At the r²SCAN level, ScIrGa2 (110) (Cmcm) (3.8 Å slab) shows a work function of 3.86 eV. According to BEEF-vdW, a (100) film of ScNiSn (about 10 Å thick, with Ge for the outermost Sn) has a work function of 4.44 eV. At the HSE level, the (100) surface of TiNi2Cu (Pmmn) (8.3 Å film) shows a work function of 4.47 eV. According to HISS, a slab model of the (110) surface of ZrCu2In (thickness ~9 Å, Au replacing the outermost Cu atoms) (remark: doubtful: this k-mesh is coarse for a metal) has a work function of 4.99 eV. According to r²SCAN+rVV10, TaNi (001) (P4/nmm) (11.5 Å slab) has a work function of 4.68 eV. According to r²SCAN+SOC, Au6Ag5Ge (001) (Immm) (18.3 Å slab) has a work function of 4.58 eV. At the LDA level, a 2D form of TaMo3Se8 (Pm) (1 ML) shows a work function of 5.40 eV. At the r²SCAN+rVV10 level, CrRu3 (10-10) (P6_3/mmc) (11.5 Å slab) (remark: doubtful: the cells may be in different spin or electronic states, so their differences needn't come from the stated change) shows a work function of 4.83 eV.